Formula	Space group	System	Method	Remark	Surface energy [J/m²]
Ag₂GeTe₂Se	Cmc2₁	(110) slab	r2SCAN+rVV10	-	0.32
YHf5N4	C2/m	(100) surface	r2SCAN	-	1.55
Pb₄NaSe₅	Immm	(105) slab	r2SCAN+rVV10	-	0.36
Sb2AsTe	R-3m	(01-12) surface	r2SCAN+rVV10	-	0.30
CuYSi₂	Cmcm	(111) slab	r2SCAN	-	1.08
CdAl4P4Se	Cm	(001) surface	r2SCAN+rVV10	-	1.03
ZrRuAs	P-62m	(21-31) surface	r2SCAN+rVV10	-	2.05
Cu₂AgPTe₄	I4̄2m	(103) slab	r2SCAN+rVV10	perhaps lowered by a distortion	0.47
CdCu₂PbSe₃S	Cm	(001) slab	r2SCAN	-	0.32
Sn₃PdEr₃	C2/m	(101̄) slab	r2SCAN	-	1.09
Ga₂Pd₈Te	Imma	(130) slab	r2SCAN	-	1.16
inverse spinel Fe₂NiO₄	Imma	(013) slab	r2SCAN+U+rVV10	may be polar	1.92
WNbB₂	Amm2	(111) slab	r2SCAN	-	2.79
Pd13Te2	P-1	(221) surface	r2SCAN	-	1.22
defect chalcopyrite Ga₂ZnSe₄	-	(100) slab	r2SCAN+rVV10	-	0.66
GaAu₂BO₄	I4̄	(123) slab	r2SCAN	-	0.17
FeMnCaGe₂	P4/nmm	(001) slab	r2SCAN	-	1.27
zircon-type LuVO4	I41/amd	(101) surface	r2SCAN+rVV10	-	1.24
Pt₅Li₂Si₃	Cmc2₁	(111) slab	r2SCAN	-	1.20
ordered Cd₀.₅Zn₀.₅Te	I4̄2d	(102) slab	r2SCAN	-	0.29
Al₂VTi₄CN₂	R3m	(011̄5) slab	r2SCAN	-	2.10
Y₅Ge₂Sb₂	Cmce	(100) slab	r2SCAN	-	0.73
Hf5Al3N	P63/mcm	(21-30) surface	r2SCAN	-	2.16
Sn₂Na₂Se₃	I2₁3	(321) slab	r2SCAN+rVV10	-	0.43